First-principles data

Crystal & Symmetry & Case & Functional & Remark & Result \\
\hline
Sc$_2$AuGa$_3$ & P3m1, trigonal & - & r²SCAN+SOC & - & near-Fermi-level density of states (DOS, window half-width ≈ 0.2 eV) 0.225 states/eV per atom \\
Sr$_2$MgAu & - & (110) surface slab, thickness ≈ 8 Å, indices referred to the ordered cell, Pt substituted for the outermost Au & DFT-PBEsol & doubtful & near-Fermi-level density of states (DOS, window half-width ≈ 0.2 eV) 0.707 states/eV per atom \\
BaSnCuSe$_3$ & - & (001) surface slab, with a thickness of about 9 Å, orientation given in the ordered crystal's own axes & DFT-PBEsol & - & near-Fermi-level density of states (DOS, window half-width ≈ 0.2 eV) 0.584 states/eV per atom \\
Ta2Pt4Ni3 & - & (001) film, about 8 Å thick (on the ordered crystal's own axes), with Cu for the outermost Ni & v2-sregTM & - & near-Fermi-level density of states (DOS, window half-width ≈ 0.2 eV) 0.796 states/eV per atom \\
BaPtGe & P2$_1$3, cubic & (0 0 1) facet, film 10.1 angstroms in thickness & DFT-r2SCAN & - & near-Fermi-level density of states (DOS, window half-width ≈ 0.2 eV) 0.501 states/eV per atom \\
LaRhPF & P4/nmm, tetragonal & (1 0 0) facet, film 5.8 angstroms in thickness & r²SCAN+SOC & - & near-Fermi-level density of states (DOS, window half-width ≈ 0.2 eV) 0.512 states/eV per atom \\
TiNb$_2$Zn$_6$ & P6/mmm, hexagonal & (10-10) facet, film 18.9 angstroms in thickness & DFT-r2SCAN & - & near-Fermi-level density of states (DOS, window half-width ≈ 0.2 eV) 0.631 states/eV per atom \\
Ca$_5$Ga & P4/mmm, tetragonal & (1 0 1) facet, film 10.9 angstroms in thickness & optB88-vdW & - & near-Fermi-level density of states (DOS, window half-width ≈ 0.2 eV) 1.081 states/eV per atom \\
NiAgCu3 & R3m & (11-20) surface, 3.9 Å film & DFT-PBEsol & doubtful & near-Fermi-level density of states (DOS, window half-width ≈ 0.2 eV) 0.644 states/eV per atom; spin polarisation in the vicinity of the Fermi level -28.32 % \\
Ru$_3$Al$_2$B$_2$ & Cmmm, orthorhombic & (1 0 0) facet, film 4.5 angstroms in thickness & DFT-r2SCAN & - & near-Fermi-level density of states (DOS, window half-width ≈ 0.2 eV) 0.694 states/eV per atom \\
La$_5$RuTe$_4$ & - & (001) surface slab, with a thickness of about 10 Å, orientation given in the ordered crystal's own axes & DFT-r2SCAN & - & near-Fermi-level density of states (DOS, window half-width ≈ 0.2 eV) 0.674 states/eV per atom \\
WGe2 & I4/mmm & (101) surface, 15.3 Å film & DFT-PBEsol & - & near-Fermi-level density of states (DOS, window half-width ≈ 0.2 eV) 0.403 states/eV per atom \\
Zr$_2$PdAl & P4/mmm, tetragonal & (1 1 0) facet, film 10.6 angstroms in thickness & DFT-r2SCAN & - & near-Fermi-level density of states (DOS, window half-width ≈ 0.2 eV) 0.709 states/eV per atom \\
Y$_3$CuAl$_3$Si$_2$ & P-62m, hexagonal & (10-10) facet, film 5.9 angstroms in thickness & HISS & - & near-Fermi-level density of states (DOS, window half-width ≈ 0.2 eV) 0.166 states/eV per atom \\
Co2Pt & I4/mmm & (110) surface, 9.3 Å film & DFT-PBEsol & - & near-Fermi-level density of states (DOS, window half-width ≈ 0.2 eV) 1.066 states/eV per atom; spin polarisation in the vicinity of the Fermi level -67.08 %; largest on-site spin moment 1.945 μB \\
Ni$_3$GeSi & P-6m2, hexagonal & (11-20) facet, film 11.4 angstroms in thickness & DFT (LDA) & - & near-Fermi-level density of states (DOS, window half-width ≈ 0.2 eV) 0.536 states/eV per atom \\
NbPd & P4/mmm, tetragonal & - & r²SCAN+rVV10 & - & near-Fermi-level density of states (DOS, window half-width ≈ 0.2 eV) 0.797 states/eV per atom; ⟨v$_F$⟩ 5.158 10⁵ m/s \\
ordered InSbSe$_{1.5}$Te$_{1.5}$ & C2/m, monoclinic & - & MVS & - & near-Fermi-level density of states (DOS, window half-width ≈ 0.2 eV) 0.191 states/eV per atom \\
Nb$_8$V$_2$Mo & - & (100) surface slab, thickness ≈ 8 Å, indices referred to the ordered cell, Ta substituted for the outermost V & DFT-HSE06 & - & near-Fermi-level density of states (DOS, window half-width ≈ 0.2 eV) 0.768 states/eV per atom \\
RhNi$_4$ & I4/m, tetragonal & (1 0 0) facet, film 8.4 angstroms in thickness & r²SCAN+rVV10 & - & near-Fermi-level density of states (DOS, window half-width ≈ 0.2 eV) 1.081 states/eV per atom; spin polarisation in the vicinity of the Fermi level -71.51 %; largest on-site spin moment 0.974 μB \\
Fe$_5$Pt$_2$PdNi$_2$ & Pmmm, orthorhombic & (1 1 0) facet, film 4.3 angstroms in thickness & DFT-r2SCAN & - & near-Fermi-level density of states (DOS, window half-width ≈ 0.2 eV) 0.714 states/eV per atom; spin polarisation in the vicinity of the Fermi level -71.24 %; largest on-site spin moment 3.234 μB \\
ScZr$_2$In$_3$ & Cmmm, orthorhombic & - & DFT (LDA) & - & near-Fermi-level density of states (DOS, window half-width ≈ 0.2 eV) 0.812 states/eV per atom \\
Pt$_4$Pd$_5$Zn$_4$ & I4/m, tetragonal & (1 1 0) facet, film 13.7 angstroms in thickness & DFT-PBEsol & - & near-Fermi-level density of states (DOS, window half-width ≈ 0.2 eV) 0.620 states/eV per atom \\
MgY2Ga2 & P4/mbm & - & vdW-DF3-opt2 & - & near-Fermi-level density of states (DOS, window half-width ≈ 0.2 eV) 0.724 states/eV per atom \\